Simulation summary

formula	space group	theory	remark	formation energy per atom [eV/atom]	lab value
B4 MgSe	-	vdW-DF-cx	-	-1.3	MgSe (NaCl type (B1), Fm-3m): formation enthalpy = -272 kJ/mol, or -1.41 eV/atom (298 K)
CaBaO2	P-6m2, No. 187	r2SCAN+D3(BJ)	-	-2.8	-
Sb4O3S3	C2, No. 5	MACE-MPA-0+D3(BJ) (machine-learned potential)	-	-0.9	-
SnZrS4	P3m1, No. 156	PBE+D3(BJ)	-	-1.1	-
SnHf2WS8	C2/m, No. 12	TPSS	doubtful: it includes the strain energy of another functional's geometry	-1.0	-
YIn3N4	Cmmm	GGA-PBE	-	-0.2	-
PbNi4V4Si3	P-43m, No. 215	r²SCAN	doubtful: it includes the strain energy of another functional's geometry	-0.2	-
RuAl3Ta4	Im-3m, No. 229	optB86b-vdW	-	0.0	-
RhMnSb6	C2/m, No. 12	GGA-PBEsol	-	-0.2	-
Al2Ga2N3Sb	Pm, No. 6	SCAN	doubtful: it includes the strain energy of another functional's geometry	-0.5	-
Ni3Cu3Sn2	Pm	rSCAN	doubtful: it includes the strain energy of another functional's geometry	-0.1	-
WMoS4	P-6m2	GGA-PBEsol	doubtful: it includes the strain energy of another functional's geometry	-1.0	-
NbSi4C5	P3m1	GGA-PBEsol	-	-0.1	-
Al2NP	R3m, No. 160	PET-OMat-S+D3(BJ) (machine-learned potential)	-	-0.7	-
OsSr2NaS6	Fm-3m, No. 225	LDA	doubtful: it includes the strain energy of another functional's geometry	-0.9	-
Zn2Cd3MgS6	P3m1, No. 156	LDA	doubtful: it includes the strain energy of another functional's geometry	-0.9	-